Relaxed structures from a DFT study of Ga on As's site near the interface of HfO2 on GaAs(110)

They can include metastable forms and reference structures, such as a clean host or a free molecule. Learned potentials proposed many of the starting structures, and made any amorphous part.

A periodic cell (As95Ga97H8Hf78O156, charge +2), relaxed in HSE06:
434
Lattice="11.3358 12.0234 0 -11.3358 12.0234 0 -0.0142 0.5917 27.5038" pbc="T T T"
As 7.037 12.136 0
Ga -3.118 14.302 0.105
Ga 8.202 14.287 0.111
As -10.086 12.135 0.295
As 1.258 12.127 0.313
As -4.43 16.404 0.274
As 6.896 16.392 0.293
As 1.332 4.037 0.424
Ga -8.497 14.068 0.425
Ga 2.837 14.069 0.439
As 1.327 16.058 0.442
Ga -2.642 10.377 0.484
Ga 8.69 10.38 0.471
Ga -2.839 6.164 0.628
As -4.003 8.321 0.642
As 7.34 8.319 0.646
Ga -8.678 10.159 0.571
Ga 2.67 10.153 0.581
Ga -2.826 18.192 0.631
As 1.31 8.077 0.732
As 1.285 20.11 0.72
Ga 2.639 6.022 0.79
Ga 2.618 18.052 0.806
As -1.531 2.173 2.181
Ga -5.486 12.212 2.189
Ga 5.844 12.208 2.204
As -1.516 14.195 2.192
Ga 0.011 0.229 2.39
Ga -0.04 4.084 2.432
As -7.026 10.248 2.365
As 4.317 10.24 2.377
Ga 0.022 12.248 2.408
As -7.034 14.141 2.406
As 4.297 14.138 2.423
Ga -5.67 16.193 2.401
Ga 5.65 16.195 2.416
As 4.338 6.209 2.473
Ga -5.643 8.242 2.49
Ga 5.711 8.242 2.504
Ga -0.024 16.102 2.467
As 4.315 18.233 2.505
As -1.377 22.273 2.548
As -1.386 6.141 2.553
As -1.376 10.25 2.557
As -1.376 18.158 2.563
Ga -0.084 8.202 2.702
Ga -0.086 20.223 2.705
As -4.255 12.194 4.343
Ga -2.811 14.174 4.299
Ga 8.5 14.173 4.286
As 1.462 4.155 4.362
Ga 2.855 6.188 4.428
Ga -8.475 10.243 4.387
Ga 2.88 10.239 4.405
As -9.914 12.235 4.416
As 1.435 12.23 4.434
As 7.077 12.186 4.356
Ga -8.426 14.184 4.423
As -4.244 16.164 4.406
As 1.468 16.171 4.419
As 7.072 16.168 4.42
Ga -2.876 6.155 4.483
As -4.238 8.198 4.482
As 7.121 8.194 4.498
Ga -2.843 10.218 4.501
Ga 8.503 10.219 4.501
Ga 2.921 14.175 4.453
Ga -2.854 18.172 4.505
Ga 2.858 18.203 4.493
As 1.473 8.211 4.551
As 1.472 20.23 4.556
As -1.417 2.168 6.311
Ga 0.001 4.164 6.322
As -1.403 14.199 6.34
Ga 0.001 0.17 6.434
As -1.412 6.176 6.433
As 4.309 6.185 6.39
As -7.087 10.211 6.411
As 4.272 10.208 6.434
Ga -5.652 12.197 6.355
Ga 5.715 12.197 6.398
Ga -5.641 16.188 6.422
Ga 0.036 16.188 6.409
Ga -5.678 8.206 6.452
Ga 0.011 8.184 6.521
Ga 5.691 8.205 6.476
As -1.392 10.196 6.481
Ga 0.023 12.205 6.456
As -7.061 14.194 6.453
As 4.279 14.178 6.486
Ga 5.684 16.176 6.451
As -1.392 18.194 6.471
As 4.285 18.196 6.492
Ga 0.023 20.205 6.531
As -1.403 22.199 6.5
As 1.43 4.193 8.282
Ga 2.885 6.163 8.345
Ga -2.874 6.192 8.396
As -4.261 8.216 8.444
Ga -8.497 10.196 8.424
Ga 2.822 10.181 8.421
As -4.218 12.191 8.35
As 7.157 12.194 8.402
Ga -8.548 14.19 8.398
Ga -2.805 14.204 8.358
Ga 8.578 14.23 8.368
As -4.235 16.2 8.441
As 1.471 16.193 8.4
As 1.439 8.153 8.503
As 7.063 8.164 8.521
Ga -2.798 10.188 8.484
Ga 8.534 10.158 8.524
As -9.929 12.181 8.464
As 1.414 12.188 8.495
Ga 2.854 14.166 8.483
As 7.09 16.185 8.464
Ga -2.811 18.203 8.469
Ga 2.883 18.191 8.509
As 1.463 20.187 8.515
As -1.222 2.307 10.328
Ga -5.642 12.156 10.327
As -1.342 14.226 10.347
Ga 0.179 4.398 10.365
As -1.466 6.214 10.367
Ga -5.688 8.219 10.434
As 4.191 10.188 10.445
Ga 5.692 12.156 10.363
As -7.083 14.188 10.392
Ga -5.71 16.217 10.409
Ga 0.098 16.211 10.398
As 4.123 6.112 10.452
Ga 0.004 8.166 10.513
Ga 5.562 8.17 10.496
As -7.133 10.204 10.452
As -1.351 10.191 10.497
Ga -11.3 12.226 10.513
As 4.255 14.14 10.502
Ga 5.635 16.168 10.465
As -1.379 18.189 10.467
As 4.279 18.207 10.545
Ga 0.094 20.149 10.545
As -1.306 22.173 10.518
Ga 0.045 12.209 10.556
Ga 2.031 5.457 11.684
Ga 8.534 14.286 12.149
As -4.048 12.186 12.205
As 7.314 12.162 12.219
Ga -2.984 6.194 12.263
Ga -2.816 14.301 12.265
As -4.315 8.228 12.433
Ga 2.74 10.074 12.445
As 1.581 16.134 12.366
As -4.299 16.218 12.413
Ga -2.924 18.229 12.369
As 1.442 7.921 12.528
As 7.011 8.197 12.474
Ga -2.753 10.108 12.494
Ga 8.59 10.099 12.486
Ga -8.56 10.154 12.487
Ga -8.108 13.806 12.539
As 7.058 16.169 12.469
As -9.939 12.213 12.632
Ga 2.962 14.069 12.614
As 1.503 20.082 12.595
As 1.394 12.144 12.661
Ga 3.046 18.099 12.707
Ga -5.618 11.989 13.946
Ga 2.652 5.163 13.979
Ga 5.805 12.002 14.034
As -1.314 2.278 14.112
As -1.286 14.36 14.211
Ga 0.039 16.522 14.166
As -1.832 6.424 14.372
Ga -0.138 8.216 14.385
As -7.17 10.175 14.428
As 4.143 10.2 14.375
As -1.629 18.264 14.411
Ga -0.113 20.222 14.433
Ga -5.624 8.203 14.524
Ga 5.673 8.306 14.543
Ga -5.51 16.126 14.545
Ga -0.194 12.216 14.634
As 4.443 13.994 14.605
As -6.957 14.09 14.6
Ga 5.824 16.071 14.631
As -1.531 10.187 14.688
Ga 11.207 12.234 14.659
As -1.484 22.23 14.659
As 4.429 18.121 14.815
Ga -0.568 4.49 14.888
As 4.549 6.128 15.113
H 8.958 14.254 15.189
O 1.2 5.072 15.261
H -2.32 14.391 15.318
O 1.184 17.136 15.441
O -4.849 11.664 15.62
H -4.674 8.495 15.732
O 6.542 11.474 15.689
H 6.607 8.494 15.793
O -4.225 16.056 15.966
O 7.219 15.937 16.194
O 0.372 7.97 16.315
O 0.406 20.075 16.333
O 0.15 0.814 16.51
O 0.071 12.73 16.529
Hf -6.952 11.904 16.638
Hf 4.268 11.88 16.6
O -1.353 4.188 16.682
Hf -2.969 5.585 16.724
Hf -2.945 17.569 16.722
Hf 1.6 6.301 16.861
Hf 1.552 18.31 16.871
O -2.68 7.81 17.245
O -2.678 20.038 17.205
O -2.242 15.811 17.349
Hf -1.083 21.177 17.312
O -4.801 6.226 17.441
Hf -1.129 9.026 17.365
Hf -4.107 11.567 17.417
O -4.744 18.26 17.409
O 2.609 10.713 17.472
O -8.571 10.765 17.491
Hf 7.022 11.081 17.549
O 5.832 12.921 17.549
O -8.215 13.227 17.461
O -5.47 13.186 17.492
O 3.043 13.186 17.485
Hf -0.791 2.46 17.591
O 2.914 4.86 17.611
O 3.126 7.452 17.62
O 3.237 19.507 17.622
O 5.123 10.317 17.653
O -2.801 13.294 17.717
Hf -0.942 14.32 17.665
Hf -4.385 14.84 17.66
O 2.857 16.946 17.741
O -5.96 10.488 17.776
O -2.37 10.613 17.825
O 9.032 10.826 17.775
Hf 6.754 14.649 17.76
O 5.021 15.727 17.833
O -6.201 15.79 17.849
Hf 4.649 5.889 17.926
O 8.684 13.794 17.904
Hf 4.625 17.937 17.998
Hf -9.996 12.225 18.085
Hf 1.263 12.172 18.091
O 0.216 17.61 18.085
O 1.181 2.526 18.224
O 0.438 5.648 18.188
O 1.057 14.495 18.212
Hf -8.075 15.035 18.416
Hf 3.138 15.041 18.406
Hf 3.572 9.244 18.492
Hf -7.628 9.284 18.486
O 0.13 22.504 18.62
O -2.583 5.765 18.693
O 0.008 10.391 18.72
O -2.584 18.027 18.683
Hf -3.986 19.57 18.794
Hf -3.926 7.479 18.939
O 5.174 7.637 19.147
O -0.797 7.918 19.107
O -0.711 20.057 19.059
O -0.408 1.024 19.154
O -6.063 7.7 19.217
O 7.145 9.481 19.162
O -0.521 12.944 19.153
O -4.07 11.757 19.511
O 7.244 11.888 19.49
Hf 9.312 11.934 19.52
Hf -2.006 11.688 19.62
O -0.883 3.567 19.655
Hf -0.763 5.912 19.698
O -4.16 15.218 19.677
O 7.086 15.234 19.705
O -0.923 15.467 19.699
Hf -0.801 18.064 19.66
O -3.723 9.217 19.833
O 2.089 9.062 19.914
O 2.147 21.125 19.857
O -9.345 12.74 19.991
O 1.915 12.719 20
O 4.316 14.174 20.048
O -6.344 17.22 19.994
O 4.896 17.228 19.982
O 2.299 3.797 20.067
O -6.961 14.171 20.062
O 2.225 15.774 20.082
O -7.106 10.33 20.222
O 4.169 10.362 20.194
Hf 0.755 2.46 20.436
Hf 0.105 9.128 20.429
Hf 0.148 21.293 20.353
Hf 0.695 14.445 20.471
Hf -5.052 10.448 20.678
Hf 6.218 10.516 20.666
O -4.096 6.769 20.829
O -4.049 19.095 20.79
Hf -2.579 3.446 20.916
Hf -2.549 15.428 20.936
O -2.389 13.267 20.993
O 8.943 13.37 20.982
Hf -5.787 15.488 21.002
Hf 5.485 15.478 21.014
O -1.341 22.679 20.963
O 0.664 6.409 21.091
O -1.242 10.587 21.12
O 0.653 18.413 21.076
Hf 5.272 6.815 21.186
O -1.979 17.356 21.182
O -1.937 5.321 21.259
Hf -7.82 12.639 21.275
Hf 3.455 12.639 21.262
Hf 5.24 18.798 21.265
O 3.275 19.095 21.441
O 3.317 7.079 21.451
Hf 2.289 5.185 21.593
O -5.898 12.101 21.626
O 5.402 12.134 21.591
Hf 2.241 17.192 21.588
O -1.307 8.049 21.738
O -1.282 20.142 21.656
Hf 3.117 21.192 21.739
O 5.291 8.864 21.84
Hf 3.099 9.172 21.771
O -6.051 8.801 21.884
O 0.182 1.323 22.074
O 0.915 3.723 22.123
O 0.166 13.31 22.116
O 0.875 15.726 22.142
O -4.12 16.397 22.098
O 7.203 16.356 22.125
O 1.12 20.995 22.206
O 1.122 8.922 22.274
O 7.482 10.797 22.295
O -7.225 16.297 22.267
O 4.086 16.325 22.28
O -3.815 10.825 22.366
Hf -3.178 6.274 22.62
O -8.273 11.068 22.562
O 3.054 11.075 22.57
O -8.434 13.911 22.61
O 2.884 13.913 22.612
Hf -3.174 18.331 22.557
O -5.386 14.347 22.739
O 5.9 14.344 22.74
Hf -2.126 21.643 22.743
Hf -2.148 9.579 22.8
O -2.027 3.038 22.851
Hf -1.668 12.927 22.892
Hf 9.694 12.986 22.867
O -2.02 15.028 22.856
Hf 0.19 7.248 23.111
O -5.435 18.565 23.124
Hf 0.201 19.312 23.057
O -5.468 6.502 23.19
O -3.568 20.326 23.349
O 1.794 5.922 23.404
O -3.607 8.261 23.363
Hf -5.072 12.271 23.422
Hf 6.239 12.287 23.4
O 1.773 17.947 23.396
O -1.362 6.061 23.648
O -1.363 18.127 23.586
Hf 0.975 2.435 23.752
O -1.311 11.154 23.827
O 10.046 11.187 23.757
Hf 0.937 14.448 23.773
Hf -5.555 8.643 23.922
Hf 5.817 8.663 23.879
O -7.821 8.839 23.943
O 3.53 8.848 23.938
O 7.907 13.159 24.009
Hf -7.099 15.072 23.988
Hf 4.207 15.071 24.006
Hf -3.732 15.218 24.019
Hf 7.589 15.213 24.017
O -3.421 13.17 24.056
O -1.09 8.601 24.23
O -1.069 20.662 24.173
O -5.809 10.601 24.306
O 5.532 10.615 24.285
O -3.535 5.32 24.498
O -6.74 12.976 24.49
O 4.59 12.977 24.497
O -3.525 17.369 24.455
O -0.607 1.476 24.605
Hf -7.919 11.38 24.559
Hf 3.411 11.381 24.57
O -0.623 13.476 24.637
O 1.719 12.441 24.683
O -9.612 12.452 24.665
O 4.02 5.056 24.788
O 3.996 17.064 24.821
O 2.437 3.233 24.854
O 0.193 4.24 24.898
O 2.404 15.255 24.864
O 0.166 16.285 24.895
O -5.402 15.58 25.026
O 5.916 15.563 25.029
O 0.882 7.283 25.195
Hf -5.508 17.725 25.182
Hf 5.808 17.705 25.22
O 0.87 19.329 25.166
Hf 2.044 5.262 25.303
Hf 2.016 17.293 25.303
O 0.958 21.92 25.339
Hf -1.517 5.08 25.395
O 0.959 9.876 25.353
Hf -0.027 11.671 25.424
Hf -1.536 17.152 25.355
Hf -0.023 23.715 25.397
O 5.701 7.641 25.525
O -5.672 7.621 25.57
Hf 2.552 8.545 25.676
Hf 2.541 20.572 25.68
O -2.526 3.366 25.786
O -2.522 15.43 25.779
Hf -0.599 8.572 26.128
Hf -0.608 20.621 26.085
O -7.921 10.32 26.312
O 3.423 10.315 26.316
O 3.125 6.78 26.419
O 3.09 18.804 26.428
O -1.595 6.776 26.582
O -1.318 10.434 26.622
O -1.604 18.831 26.558
O -1.333 22.481 26.581
H -7.439 14.633 26.784
H 3.891 14.633 26.791
H -4.912 8.87 26.947
H 6.421 8.85 26.958
As -4.294 12.735 27.495

A periodic cell (As95Ga97H8Hf78O156, charge +1, net moment 1 μB), relaxed in HSE06:
434
Lattice="11.3358 12.0234 0 -11.3358 12.0234 0 -0.0142 0.5917 27.5038" pbc="T T T"
As -4.277 12.141 -0.001
As 7.042 12.138 0.001
Ga -3.125 14.307 0.098
Ga 8.205 14.292 0.107
As -10.085 12.135 0.297
As 1.26 12.129 0.314
As -4.44 16.409 0.272
As 6.9 16.397 0.288
As 1.339 4.041 0.446
Ga -8.495 14.072 0.439
Ga 2.842 14.071 0.438
As 1.335 16.062 0.439
Ga -2.636 10.376 0.491
Ga 8.691 10.38 0.472
Ga -2.825 6.157 0.638
As -3.991 8.314 0.649
Ga -8.676 10.161 0.57
Ga 2.673 10.156 0.582
Ga -2.828 18.192 0.628
As 1.314 8.079 0.736
As 7.335 8.318 0.652
As 1.281 20.113 0.713
Ga 2.646 6.026 0.808
Ga 2.621 18.059 0.8
As -1.519 2.176 2.183
Ga -5.48 12.212 2.2
Ga 5.852 12.207 2.208
As -1.518 14.198 2.191
Ga 0.017 0.227 2.397
As -7.019 10.244 2.365
As 4.32 10.239 2.381
Ga 0.023 12.25 2.409
As -7.029 14.141 2.421
As 4.305 14.139 2.421
Ga -5.668 16.196 2.411
Ga 5.66 16.197 2.416
Ga -0.019 4.081 2.471
As 4.33 6.205 2.521
Ga -5.631 8.239 2.498
Ga 5.71 8.236 2.517
Ga -0.02 16.103 2.462
As 4.321 18.234 2.5
As -1.375 6.133 2.567
As -1.369 10.247 2.565
As -1.376 18.157 2.56
As -1.378 22.271 2.551
Ga -0.077 8.195 2.712
Ga -0.083 20.224 2.704
Ga -2.809 14.175 4.305
Ga 8.519 14.178 4.291
As 1.468 4.147 4.43
Ga -8.461 10.241 4.394
Ga 2.873 10.229 4.406
As -9.899 12.235 4.421
As -4.249 12.192 4.354
As 1.44 12.229 4.434
As 7.086 12.188 4.357
As -4.246 16.166 4.42
As 1.474 16.171 4.413
As 7.08 16.167 4.424
Ga -2.858 6.147 4.505
Ga 2.865 6.176 4.506
As -4.224 8.192 4.492
As 7.115 8.187 4.512
Ga -2.832 10.216 4.514
Ga 8.503 10.214 4.51
Ga -8.409 14.182 4.451
Ga 2.926 14.176 4.451
Ga -2.85 18.17 4.509
Ga 2.864 18.205 4.489
As 1.476 8.199 4.565
As 1.479 20.231 4.552
As -1.405 2.174 6.322
As -1.393 14.196 6.342
Ga 0.024 0.183 6.447
Ga 0.037 4.165 6.43
As -7.074 10.206 6.421
As 4.261 10.186 6.431
Ga -5.637 12.193 6.377
Ga 5.692 12.174 6.378
Ga -5.638 16.183 6.449
Ga 0.046 16.186 6.407
As -1.396 6.168 6.465
As 4.285 6.165 6.513
Ga -5.659 8.201 6.467
Ga 0.022 8.177 6.54
Ga 5.684 8.184 6.497
As -1.379 10.19 6.495
Ga 0.032 12.201 6.461
As -7.055 14.189 6.486
As 4.283 14.175 6.484
Ga 5.687 16.18 6.454
As -1.379 18.193 6.468
As 4.289 18.198 6.49
Ga 0.034 20.206 6.533
As -1.377 22.212 6.489
Ga 8.497 14.175 8.313
Ga -2.84 6.178 8.443
Ga -8.491 10.207 8.433
Ga 2.843 10.186 8.443
As -4.197 12.177 8.366
As 7.114 12.151 8.374
Ga -2.795 14.196 8.362
As 1.48 16.194 8.396
As 1.424 4.178 8.461
Ga 2.867 6.16 8.527
As -4.24 8.201 8.463
As 1.456 8.159 8.524
As 7.119 8.182 8.494
Ga -2.772 10.172 8.511
Ga 8.568 10.17 8.509
As -9.914 12.197 8.48
As 1.424 12.183 8.499
Ga -8.501 14.196 8.473
Ga 2.859 14.166 8.484
As -4.22 16.194 8.452
As 7.09 16.184 8.464
Ga -2.794 18.194 8.47
Ga 2.888 18.196 8.509
As 1.471 20.192 8.516
As -1.373 2.157 10.266
Ga -5.634 12.173 10.343
As -1.325 14.21 10.342
As -1.424 6.159 10.426
Ga -5.693 8.235 10.435
Ga 5.684 12.155 10.361
Ga -5.677 16.204 10.438
Ga 0.108 16.199 10.395
Ga -0.001 4.159 10.491
Ga 0.07 8.1 10.546
Ga 5.672 8.218 10.482
As -1.306 10.135 10.521
As -7.131 10.221 10.457
As 4.208 10.187 10.466
Ga -11.287 12.197 10.535
As 4.256 14.147 10.502
As -7.069 14.184 10.471
Ga 5.631 16.175 10.464
As -1.366 18.175 10.467
As 4.28 18.217 10.544
Ga 0.104 20.135 10.549
As -1.289 22.158 10.511
As 4.264 6.192 10.569
Ga 0.052 12.187 10.56
Ga 1.719 4.161 12.231
As 7.293 12.137 12.22
As -4.017 12.167 12.195
Ga 8.486 14.255 12.156
Ga -3.001 6.196 12.275
Ga -2.802 14.285 12.257
As -4.323 8.231 12.43
As -4.271 16.199 12.43
As 1.583 16.157 12.367
Ga -2.917 18.22 12.366
As 7.066 8.22 12.484
Ga -2.74 10.094 12.495
Ga 8.623 10.105 12.487
Ga -8.557 10.18 12.497
Ga 2.756 10.173 12.481
As 7.045 16.167 12.468
As 1.477 8.057 12.599
As -9.916 12.231 12.634
Ga -8.271 14.069 12.639
Ga 2.963 14.104 12.619
As 1.512 20.096 12.597
As 1.39 12.2 12.67
Ga 3.045 18.118 12.709
Ga 3.081 6.136 12.807
Ga -5.586 12.022 13.943
Ga 5.802 11.998 14.041
As -1.345 2.28 14.101
As -1.282 14.364 14.21
Ga 0.038 16.524 14.17
As -1.876 6.448 14.384
Ga -0.147 8.224 14.425
As -7.143 10.192 14.416
As 4.169 10.195 14.397
As -1.624 18.268 14.41
Ga -0.111 20.23 14.43
Ga -5.626 8.213 14.525
Ga -5.578 16.137 14.519
Ga 5.719 8.285 14.557
Ga -0.208 12.218 14.64
Ga 11.212 12.246 14.622
As -6.884 14.026 14.596
As 4.441 13.997 14.605
Ga 5.809 16.075 14.629
As -1.549 10.196 14.696
As -1.476 22.241 14.661
As 4.443 6.179 14.84
As 4.424 18.129 14.816
Ga -0.615 4.501 14.9
H 8.909 14.214 15.16
O 1.069 5.064 15.251
H -2.332 14.41 15.301
O 1.181 17.127 15.451
O -4.807 11.635 15.615
H -4.674 8.482 15.735
O 6.57 11.506 15.691
H 6.64 8.579 15.798
O -4.272 16.095 15.952
O 7.185 15.932 16.186
O 0.372 7.986 16.314
O 0.399 20.074 16.333
O 0.138 0.812 16.496
O 0.058 12.732 16.533
Hf -6.949 11.919 16.617
Hf 4.252 11.885 16.6
O -1.436 4.156 16.705
Hf -2.987 5.578 16.713
Hf 1.598 6.234 16.723
Hf -2.985 17.576 16.688
Hf 1.542 18.314 16.871
O -2.689 7.823 17.247
O -2.694 20.045 17.198
O -2.268 15.817 17.316
O -4.802 18.306 17.346
Hf -1.097 21.186 17.297
O -4.813 6.226 17.447
Hf -1.128 9.022 17.364
Hf -4.107 11.562 17.413
O 3.162 7.447 17.549
O 2.593 10.717 17.465
O -8.575 10.77 17.474
Hf 7.007 11.08 17.542
O -8.223 13.227 17.454
O -5.467 13.182 17.485
O 3.024 13.191 17.482
Hf -0.806 2.446 17.574
O 2.917 4.855 17.569
O 5.109 10.317 17.645
O 5.811 12.924 17.553
Hf -4.396 14.847 17.631
O 3.229 19.513 17.619
O -2.806 13.302 17.711
Hf -0.962 14.327 17.657
O 2.847 16.951 17.745
O -5.961 10.492 17.776
O -2.365 10.618 17.833
O 9.018 10.824 17.781
Hf 6.742 14.647 17.754
O 5.01 15.726 17.842
O -6.207 15.797 17.837
Hf 4.623 5.904 17.921
O 8.671 13.763 17.92
Hf 4.614 17.946 17.997
O 0.436 5.664 18.126
Hf -10.004 12.224 18.064
Hf 1.248 12.175 18.09
O 0.206 17.619 18.092
O 1.168 2.523 18.213
O 1.042 14.503 18.211
Hf -8.09 15.041 18.385
Hf 3.125 15.045 18.403
Hf 3.55 9.223 18.46
Hf -7.633 9.297 18.471
O 0.132 22.498 18.595
O -2.59 5.775 18.688
O 0.006 10.394 18.73
O -2.627 18.021 18.659
Hf -4.015 19.575 18.77
Hf -3.926 7.482 18.931
O -0.415 1.02 19.147
O -0.81 7.917 19.106
O -0.737 20.068 19.052
O 5.15 7.643 19.151
O -6.071 7.706 19.216
O 7.133 9.478 19.163
O -0.531 12.951 19.151
O -4.067 11.763 19.518
O 7.218 11.888 19.487
Hf 9.284 11.958 19.509
O -0.886 3.565 19.644
Hf -0.747 5.894 19.641
Hf -2.007 11.686 19.62
Hf -0.833 18.083 19.646
O -4.173 15.224 19.657
O 7.08 15.244 19.698
O -0.947 15.468 19.683
O -3.731 9.219 19.833
O 2.139 21.133 19.848
O 2.082 9.041 19.898
O 2.285 3.805 20.046
O -9.357 12.734 19.981
O 1.902 12.728 19.998
O -6.977 14.174 20.045
O -6.377 17.235 19.953
O 4.881 17.236 19.983
O 4.304 14.179 20.051
O 2.212 15.775 20.079
O -7.119 10.343 20.215
O 4.152 10.359 20.183
Hf 0.137 21.307 20.333
Hf 0.749 2.457 20.419
Hf 0.097 9.119 20.423
Hf 0.676 14.452 20.459
Hf -5.06 10.454 20.665
Hf 6.196 10.515 20.655
O -4.105 6.774 20.825
O -4.07 19.092 20.772
Hf -2.582 3.464 20.907
Hf -2.566 15.43 20.923
O -1.352 22.691 20.948
O -2.397 13.275 20.995
O 8.927 13.383 20.98
Hf -5.802 15.492 20.969
Hf 5.477 15.486 21.004
O 0.653 6.414 21.07
O -1.248 10.586 21.122
O 0.633 18.412 21.064
O -1.934 5.335 21.238
Hf 5.255 6.811 21.181
O -1.995 17.361 21.168
Hf -7.829 12.639 21.258
Hf 3.441 12.645 21.26
Hf 5.232 18.811 21.255
O 3.263 19.102 21.435
O 3.305 7.082 21.453
Hf 2.267 5.191 21.575
O -5.907 12.108 21.614
O 5.386 12.136 21.586
Hf 2.228 17.199 21.575
O -1.298 20.146 21.644
O -1.317 8.054 21.747
Hf 3.105 21.2 21.726
O 5.278 8.861 21.832
Hf 3.092 9.175 21.751
O -6.063 8.812 21.878
O 0.174 1.326 22.066
O 0.907 3.723 22.111
O 0.156 13.316 22.111
O 0.862 15.731 22.136
O -4.139 16.408 22.078
O 7.2 16.365 22.118
O -7.227 16.317 22.238
O 1.105 21.002 22.192
O 1.117 8.924 22.265
O 7.468 10.8 22.285
O 4.072 16.323 22.276
O -3.826 10.83 22.364
Hf -3.187 18.339 22.541
Hf -3.171 6.282 22.601
O -8.284 11.075 22.555
O 3.043 11.075 22.564
O -8.441 13.92 22.592
O 2.87 13.916 22.614
O -5.397 14.358 22.715
O 5.893 14.351 22.732
Hf -2.136 21.653 22.727
O -2.03 3.049 22.844
Hf -2.155 9.587 22.801
O -2.034 15.04 22.849
Hf -1.676 12.938 22.891
Hf 9.687 12.996 22.858
Hf 0.189 19.318 23.041
Hf 0.185 7.253 23.103
O -5.444 18.572 23.12
O -5.481 6.513 23.184
O -3.577 20.333 23.335
O 1.778 5.916 23.395
O -3.613 8.267 23.36
Hf -5.082 12.279 23.408
Hf 6.233 12.292 23.388
O 1.76 17.953 23.384
O -1.361 6.061 23.643
O -1.376 18.134 23.572
Hf 0.971 2.438 23.741
O 10.037 11.195 23.748
O -1.32 11.163 23.829
Hf 0.934 14.454 23.763
Hf -5.561 8.652 23.913
Hf 5.809 8.669 23.87
O -7.83 8.849 23.936
O 3.524 8.856 23.937
O -3.435 13.182 24.049
O 7.9 13.167 23.999
Hf -7.108 15.086 23.96
Hf 4.2 15.078 23.998
Hf -3.748 15.229 24.003
Hf 7.582 15.222 24.004
O -1.093 8.605 24.232
O -1.081 20.67 24.162
O -5.818 10.612 24.299
O 5.527 10.621 24.278
O -3.539 17.376 24.441
O -3.539 5.329 24.485
Hf -7.924 11.389 24.55
O -6.749 12.988 24.474
O 4.583 12.979 24.487
O -0.613 1.484 24.599
Hf 3.407 11.379 24.562
O -0.625 13.485 24.634
O 1.715 12.441 24.679
O -9.62 12.459 24.656
O 2.435 3.239 24.843
O 4.008 5.071 24.767
O 3.989 17.072 24.814
O 0.189 4.245 24.907
O 2.396 15.264 24.859
O 0.157 16.296 24.892
O -5.419 15.588 25.011
O 5.91 15.573 25.02
O 0.887 7.287 25.191
Hf -5.52 17.734 25.172
Hf 5.803 17.716 25.203
O 0.862 19.337 25.154
Hf 2.037 5.268 25.301
Hf -1.549 17.158 25.34
Hf 2.008 17.302 25.293
O 0.948 21.928 25.331
Hf -1.526 5.085 25.389
O 0.959 9.879 25.356
Hf -0.029 11.677 25.42
Hf -0.032 23.722 25.389
O 5.694 7.649 25.519
O -5.676 7.631 25.563
Hf 2.556 8.546 25.678
Hf 2.533 20.582 25.671
O -2.534 3.371 25.778
O -2.538 15.439 25.769
Hf -0.595 8.576 26.127
Hf -0.616 20.626 26.071
O -7.928 10.329 26.304
O 3.423 10.318 26.315
O 3.125 6.78 26.429
O 3.082 18.813 26.419
O -1.612 18.834 26.547
O -1.59 6.775 26.584
O -1.315 10.436 26.625
O -1.34 22.485 26.575
H -7.443 14.639 26.792
H 3.891 14.633 26.785
H 6.416 8.849 26.964
H -4.898 8.853 26.952
